First-principles data

Compound & Space group & Case & Functional & Remark & Result \\
\hline
Hg2Nb2O7 pyrochlore & - & biaxially strained by +1% in the (001) plane, cell otherwise fixed & MACE-MPA-0 (machine-learned potential) & - & strain-induced change in total energy 2.534 meV per atom; average in-plane stress (tensile positive) 2.876 GPa \\
CoPt3Ge4 & Pm, #6 & (001) biaxial strain, ε = +2.25% & DFT (PBE) & - & strain-induced change in total energy 10.77 meV per atom; average in-plane stress (tensile positive) 4.784 GPa \\
neodymium oxide bromide & Cmme, #67 & +1.5% strain applied along the [100] axis & MACE-MPA-0 (machine-learned potential) & - & strain-induced change in total energy 1.500 meV per atom; uniaxial stress (tension positive) 1.547 GPa \\
Co4GeSi3 & R3, #146 & +2% strain applied along the [11-20] axis & DFT (PBEsol) & - & strain-induced change in total energy 3.781 meV per atom; uniaxial stress (tension positive) 5.591 GPa \\
L10 IrMn & P4/mmm, #123 & (110) biaxial strain, ε = -2.4% & SevenNet-l3i5 (machine-learned potential) & - & strain-induced change in total energy 17.13 meV per atom; average in-plane stress (tensile positive) -9.596 GPa \\
wurtzite MgO & P63mc & +3% biaxial strain in the (11-20) plane & MACE-MPA-0 (machine-learned potential) & - & strain-induced change in total energy 12.30 meV per atom; average in-plane stress (tensile positive) 5.426 GPa \\
Pb5Ge11 & P3m1, #156 & (0001) biaxial strain, ε = +3% & PET-OMat-S (machine-learned potential) & - & strain-induced change in total energy 14.60 meV per atom; average in-plane stress (tensile positive) 2.535 GPa \\
HfZrNi6 & P-6m2 & -1.5% biaxial strain in the (10-10) plane & PET-OMat-S (machine-learned potential) & - & strain-induced change in total energy 5.650 meV per atom; average in-plane stress (tensile positive) -4.787 GPa \\
diantimony tritelluride & R-3m, #166 & (0001) biaxial strain, ε = +0.5% & PBE+D3(BJ) & - & strain-induced change in total energy 0.333 meV per atom; average in-plane stress (tensile positive) 0.365 GPa \\
SiGe & P3m1 & -1% biaxial strain in the (10-10) plane & DFT (PBEsol) & - & strain-induced change in total energy 2.497 meV per atom; average in-plane stress (tensile positive) -1.853 GPa \\
CdAsTe3 & C2/m & -3% biaxial strain in the (001) plane & PBE+D3(BJ) & doubtful & strain-induced change in total energy 11.28 meV per atom \\
rock-salt ScN & Fm-3m & +2.25% shear strain between [001] and [110] & DFT (PBE) & - & strain-induced change in total energy 2.967 meV per atom; shear stress τ 3.695 GPa \\
zinc metasilicate & C2/m, #12 & (010) biaxial strain, ε = -0.8% & DFT (PBE) & - & strain-induced change in total energy 1.629 meV per atom; average in-plane stress (tensile positive) -3.109 GPa \\
MgZnO2 & Cm, #8 & (100) biaxial strain, ε = -1% & PET-MAD-S 1.6 (machine-learned potential) & - & strain-induced change in total energy 1.585 meV per atom; average in-plane stress (tensile positive) -2.151 GPa \\
CoNiGeSi & P2_1/m, #11 & +0.75% strain applied along the [001] axis & MACE-MPA-0 (machine-learned potential) & - & strain-induced change in total energy 0.259 meV per atom; uniaxial stress (tension positive) 0.896 GPa \\
HfZr3Au6In6 & I-42m, #121 & (001) biaxial strain, ε = -1.6% & PET-OMat-S (machine-learned potential) & - & strain-induced change in total energy 3.335 meV per atom; average in-plane stress (tensile positive) -1.682 GPa \\
Hf3Ti2N5 & R-3m, #166 & (0001) biaxial strain, ε = -2.25% & PET-OMAD-S (machine-learned potential) & - & strain-induced change in total energy 13.72 meV per atom; average in-plane stress (tensile positive) -9.670 GPa \\
GeSi5N8 & Pm & +1.2% uniaxial strain along [001] & DFT (PBEsol) & - & strain-induced change in total energy 1.450 meV per atom; uniaxial stress (tension positive) 3.665 GPa \\
Ti4C3N & Pm-3m & +0.8% biaxial strain in the (001) plane & PET-MAD-S 1.6 (machine-learned potential) & - & strain-induced change in total energy 2.221 meV per atom; average in-plane stress (tensile positive) 4.421 GPa \\
Hg2STe & P3m1, #156 & (0001) biaxial strain, ε = -1% & PET-MAD-S 1.6 (machine-learned potential) & - & strain-induced change in total energy 1.396 meV per atom; average in-plane stress (tensile positive) -0.733 GPa \\
KBiTe2 & R-3m, #166 & (0001) biaxial strain, ε = -0.8% & DFT (PBE) & - & strain-induced change in total energy 0.725 meV per atom; average in-plane stress (tensile positive) -0.385 GPa \\
Mg2GaAl3O8 & C2/m, #12 & (100) biaxial strain, ε = -1.6% & MACE-MPA-0 (machine-learned potential) & - & strain-induced change in total energy 5.071 meV per atom; average in-plane stress (tensile positive) -5.277 GPa \\
Sc3In2N5 & C2/m, #12 & -0.75% strain applied along the [001] axis & PET-OMat-S+D3(BJ) (machine-learned potential) & - & strain-induced change in total energy 0.620 meV per atom; uniaxial stress (tension positive) -2.338 GPa \\
BiSb3Te6 & R3m & -2.4% uniaxial strain along [1-100] & PBE+D3(BJ) & - & strain-induced change in total energy 2.961 meV per atom; uniaxial stress (tension positive) -1.215 GPa \\